Calculated properties

bixbyite In2O3, Co dopant on an In site (Co_{In}), charge -1, spin 3/2, on the In site with 6 O at a mean 2.19 Å, about C2 symmetry, nucleus: In with 6 O at 2.11 to 2.25 Å, 3.83 Å from the atom with the most spin, mean of 2 alike by DD-PBE0 on HSE06 geometries (remark: rough, as it's sensitive to the k-mesh; the isotropic part lacks core polarization) => isotropic ¹¹⁵In hyperfine coupling a 8.17 MHz, axial ¹¹⁵In hyperfine coupling b (A∥ = a + 2b) 0.51 MHz